Crystal	Space group	Case	Method	Remark	Result
Ti2NbTa2C5	R3m	at 4.5 GPa	AM05	-	average DOS within approximately ±0.2 eV of the Fermi level 0.303 states/eV per atom
GeSb2SeTe3	R3m, rhombohedral	(0001)-plane biaxial strain: -1.6%	rev-vdW-DF2	doubtful	average DOS within approximately ±0.2 eV of the Fermi level 0.250 states/eV per atom
ordered W0.5Mo0.5	Cmmm, orthorhombic	-	DFT (PBEsol)	-	average DOS within approximately ±0.2 eV of the Fermi level 0.541 states/eV per atom; avg. Fermi velocity v_F 7.559 10⁵ m/s
NaZn3Al	P6/mmm	on the lattice of NaPt3Al	DFT (PBE)	doubtful	average DOS within approximately ±0.2 eV of the Fermi level 0.334 states/eV per atom
Li2FeCoP2	P-4m2, tetragonal	-	SCAN	-	average DOS within approximately ±0.2 eV of the Fermi level 0.217 states/eV per atom
VPtSSe3	P3m1	-	DFT (LDA)	-	average DOS within approximately ±0.2 eV of the Fermi level 0.439 states/eV per atom; degree of spin polarisation around E_F 45.65 %; largest local magnetic moment (spin contribution) 1.040 μB
CrAlF5	Immm, orthorhombic	-	DFT (PBEsol)	-	average DOS within approximately ±0.2 eV of the Fermi level 0.180 states/eV per atom; degree of spin polarisation around E_F 100 %; largest local magnetic moment (spin contribution) 3.496 μB
YPt	Pnma	on the lattice of YNi	DFT (r2SCAN)	-	average DOS within approximately ±0.2 eV of the Fermi level 0.524 states/eV per atom
δ1-MoN	-	-	DFT (PBEsol)	-	average DOS within approximately ±0.2 eV of the Fermi level 0.527 states/eV per atom; avg. Fermi velocity v_F 6.448 10⁵ m/s
MoCoZn2	P4/mmm	-	DFT (PBE)	-	average DOS within approximately ±0.2 eV of the Fermi level 1.092 states/eV per atom; avg. Fermi velocity v_F 2.587 10⁵ m/s; degree of spin polarisation around E_F -57.33 %; largest local magnetic moment (spin contribution) 1.609 μB
Hf4N3	I4/mmm, tetragonal	(001)-plane biaxial strain: +1%	DFT (r2SCAN)	-	average DOS within approximately ±0.2 eV of the Fermi level 0.444 states/eV per atom; strain energy per atom 3.913 meV/atom; average of the two in-plane principal stresses (tension taken as positive) 4.546 GPa
AlCu	P-6m2, hexagonal	-	AM05	-	average DOS within approximately ±0.2 eV of the Fermi level 0.240 states/eV per atom; avg. Fermi velocity v_F 8.258 10⁵ m/s